DFT results

formula, space group, case, functional, surface energy per unit area [J/m2]
ZrIr5AuAl3, I4/mmm, (118) surface, r²SCAN, 2.2
PdPt5Sn2, I4mm, (102) surface, r²SCAN, 1.5